Computed values

At the HSE12s level, VNi (P21/m) shows a lowest zone-center optical phonon frequency (negative if imaginary) of 99.59 cm-1.

According to MACE-MPA-0 (machine-learned potential), Ag10PtAu (Fmmm) has a lowest zone-center optical phonon frequency (negative if imaginary) of 42.19 cm-1.

According to MACE-MPA-0 (machine-learned potential), MoNi3 (P6_3/mmc, No. 194) has a lowest zone-center optical phonon frequency (negative if imaginary) of 95.42 cm-1.

According to PBEsol, Cd3Hg2S4Te (Imm2, No. 44) (at p = 2 GPa) has a lowest zone-center optical phonon frequency (negative if imaginary) of 11.82 cm-1.

At the PET-OMat-S (machine-learned potential) level, LaPdGe (I41md) shows a lowest zone-center optical phonon frequency (negative if imaginary) of 52.98 cm-1.

At the PET-OMAD-S (machine-learned potential) level, BeHg3S4 (I-42m, No. 121) ((001) plane strained biaxially by +0.5%) shows a lowest zone-center optical phonon frequency (negative if imaginary) of 33.69 cm-1.

At the PBEsol level, MgLa3O (Pm-3m) shows a lowest zone-center optical phonon frequency (negative if imaginary) of 77.34 cm-1.

According to PBEsol, HgGaAlS3Se (P1) (-3% biaxial strain in the (010) plane, other dimensions held) has a lowest zone-center optical phonon frequency (negative if imaginary) of 54.17 cm-1, a one-third of the trace of the high-frequency dielectric tensor of 7.218 and an isotropically averaged refractive index n(λ → ∞) of 2.687.

At the HSE06 level, BaAu2SiSe2Te2 (C2, No. 5) shows a lowest zone-center optical phonon frequency (negative if imaginary) of 18.97 cm-1.

According to r2SCAN, mazorite (Ba3P2O8) has a lowest zone-center optical phonon frequency (negative if imaginary) of 66.87 cm-1, a one-third of the trace of the high-frequency dielectric tensor of 3.111, an isotropically averaged refractive index n(λ → ∞) of 1.764 and a birefringence (ne − no) of -0.006. In the lab, it shows a refractive index of 1.645 (at 589 nm, greatest principal value).

At the rVV10 level, TlCdFBr2 (P2_1/m, No. 11) ((001) plane strained biaxially by +1%) shows a lowest zone-center optical phonon frequency (negative if imaginary) of 34.49 cm-1.

At the rVV10 level, PtSnS2Se2 (Pm, No. 6) (at p = 6 GPa) shows a lowest zone-center optical phonon frequency (negative if imaginary) of 93.48 cm-1.

According to HSE06, MgRuPdIn (F-43m, No. 216) ((111)-plane biaxial strain: -2.4%, cell clamped out of plane) has a lowest zone-center optical phonon frequency (negative if imaginary) of 175.3 cm-1.

At the PET-MAD-S 1.6 (machine-learned potential) level, Ti3InB (Pm-3m) shows a lowest zone-center optical phonon frequency (negative if imaginary) of 157.1 cm-1.

At the MACE-MPA-0 (machine-learned potential) level, CdIn2SiN4 (I-42m, No. 121) (at p = 15 GPa) shows a lowest zone-center optical phonon frequency (negative if imaginary) of 94.71 cm-1.

At the PBEsol level, InGaAl2O6 (R3m, No. 160) shows a lowest zone-center optical phonon frequency (negative if imaginary) of 95.81 cm-1, a one-third of the trace of the high-frequency dielectric tensor of 3.956, an isotropically averaged refractive index n(λ → ∞) of 1.989 and a birefringence (ne − no) of -0.029.